DFT results

| formula | symmetry | case | functional | remark | result |
|---|---|---|---|---|---|
| Eu2H3Br | P-3m1 | (11-20) surface, 7.9 Å film | HSEsol | - | calculated E_g 1.60 eV |
| intermetallic Ti₅NbCo₄(110) | P4/mmm | t_film = 6.3 Å | DFT-PBEsol | - | net spin moment 0.00 Bohr magnetons per atom |
| Sr₂CaNAs | Imma | sulfur-for-arsenic substitution, substituted fraction x = 1/6 | DFT (r2SCAN) | - | length of lattice vector a 7.210 Å; b-axis lattice constant 9.385 Å; c lattice constant 7.250 Å; mean dopant–neighbour distance over the 11 closest atoms 3.493 Å; atomic volume change ΔΩ/Ω_0 -0.243 % |
| ordered Ba₀.₅Ca₀.₅As(11-20) | P-6m2 | t_film = 9.4 Å | DFT (r2SCAN) | doubtful | work function φ 2.59 eV |
| intermetallic WRh₃(100) | Pmmn | t_film = 10.8 Å | HISS | doubtful: it includes the strain energy of another functional's geometry | γ_surf 2.88 J m-2 |
| zinc-blende gallium(III) arsenide | F-43m | antimony-for-gallium substitution, 12.5% Sb substitution | optB86b-vdW | doubtful | net spin magnetization integrated over the cell 0.216 μ_B; maximum spin magnetic moment on a single atom 0.035 μ_B |
| Zr₇C₃N₄ | C2/m | neutral nitrogen self-interstitial, 42-atom supercell, referenced to the pure elements | DFT-PBEsol | - | ΔE_f 2.39 eV |
| intermetallic YNi₂Zn | Pmma | - | BEEF-vdW | doubtful: it includes the strain energy of another functional's geometry | ΔE_f -0.42 eV atom⁻¹ |
| Sn₃S₅Se | P31m | - | DFT (LDA) | - | volume per atom 22.0 Å^3/atom |
| Ag₂AuVTe₄ (silver gold vanadium telluride) | P-42m | - | PBEsol+DMFT | - | largest persistent d-electron local moment in the paramagnet 0.167 μ_B; largest instantaneous d-shell moment m_inst 1.880 μ_B |
| TaTe₄I | P-1 | - | r²SCAN+D3(BJ) | - | calculated E_g 0.46 eV |
| SrLaCoH₆ (strontium lanthanum cobalt hydride) | F-43m | palladium-for-cobalt substitution, substituted fraction x = 1/8 | DFT-PBEsol | - | length of lattice vector a 7.296 Å; mean dopant–neighbour distance over the 6 closest atoms 1.825 Å; atomic volume change ΔΩ/Ω_0 1.055 % |
| kesterite CZTSe | - | iodine-for-selenium substitution, substituted fraction x = 1/20 | DFT-PBEsol | doubtful | substitution energy 0.49 eV |
| Y₃AlC₃ (yttrium aluminum carbide) | Pmma | tin-for-aluminum substitution, substituted fraction x = 1/4 | SOGGA | - | DOS near E_F (about ±0.4 eV) 0.315 states/eV per atom |
| MoBiO4 | Pnc2 | (010) surface, 8.1 Å film | DFT (r2SCAN) | - | nearest-neighbor distance averaged over all atoms 1.920 Å; slab thickness between the outermost nuclei 7.510 Å; shortest nearest-neighbor distance 1.712 Å |
| ZrIrSi | Pnma | (100) surface, 13.0 Å film | hybrid DFT (HSE06) | - | work function φ 4.88 eV |
| Ti₄NiC₂ (titanium nickel carbide) | Cmcm | iron-for-nickel substitution, substituted fraction x = 1/6 | OFR2 | - | DOS near E_F (about ±0.4 eV) 0.576 states/eV per atom |
| VPt3S2Se6 | - | sheet | DFT-PBEsol | doubtful: the moment doesn't fit the electron count, so bands are partly filled on this k-mesh | maximum spin magnetic moment on a single atom 0.982 μ_B |
| intermetallic Ta₃RhPt₂ | P4/mmm | - | LAK | - | DOS near E_F (about ±0.4 eV) 0.588 states/eV per atom |
| ordered Ge₀.₂₅Si₀.₇₅(001) | Pmmn | film thickness: 21.9 Å, termination: H | HSE12 | - | CBM depth below vacuum 3.53 eV |
| K₃HfTa₂O₉ (potassium hafnium tantalum oxide) | P-3m1 | tungsten-for-tantalum substitution, substituted fraction x = 1/6 | SCAN+rVV10 | doubtful: it includes the strain energy of another functional's geometry | substitution energy 0.62 eV |
| Ca6Pd5 | C2/m | Au substituting for Pd (site 1 of 3), 1 in 15 | r²SCAN+SOC | - | DOS near E_F (about ±0.4 eV) 0.367 states/eV per atom |
| Ca2MgPt2 | Immm | - | PET-OMat-S (machine-learned potential) | - | volume per atom 22.4 Å^3/atom |
| intermetallic CrRu₃(0001) | P6₃/mmc | t_film = 6.3 Å | DFT (r2SCAN) | doubtful | DOS near E_F (about ±0.2 eV) 0.930 states/eV per atom; spin polarization ratio near the Fermi energy -5.25 %; maximum spin magnetic moment on a single atom 3.231 μ_B |
| AgH3NBr | P21/m | - | DFT (r2SCAN) | - | calculated lowest direct band-gap energy E_dir 2.930 eV |
| Sc₆IrSb₂ (scandium iridium antimonide) | P-62m | (10-10)-oriented surface, t_film = 6.6 Å | r²SCAN+SOC | - | DOS near E_F (about ±0.2 eV) 1.025 states/eV per atom |
| SbSeO | C2 | 2D sheet, 2-layer-thick film | HSE06+D3(BJ) | - | calculated lowest direct band-gap energy E_dir 2.299 eV |
| Sc₅Te₂ (scandium telluride) | Cmcm | neutral vacancy on the scandium sublattice (site 2 of 5), 28-atom supercell, Sc-rich conditions | DFT (LDA) | doubtful: it includes the strain energy of another functional's geometry | ΔE_f 0.98 eV |
| intermetallic TiVSn(001) | I4/mmm | t_film = 7.1 Å | PET-MAD-S 1.6 (machine-learned potential) | - | γ_surf 1.16 J m-2 |
| ordered Zr₃In₀.₅Al₀.₅ | Pm-3 | gallium-for-aluminum substitution, substituted fraction x = 1/4 | DFT (r2SCAN) | - | DOS near E_F (about ±0.4 eV) 1.059 states/eV per atom |
| intermetallic Fe₂Co₅Ni₅ | C2/m | - | hybrid DFT (HSE06) | doubtful: it includes the strain energy of another functional's geometry | ΔE_f -0.12 eV atom⁻¹ |
| orthorhombic germanium monosulfide | - | bismuth-for-germanium substitution, substituted fraction x = 1/16 | DFT (LDA) | doubtful: it includes the strain energy of another functional's geometry | substitution energy 0.43 eV |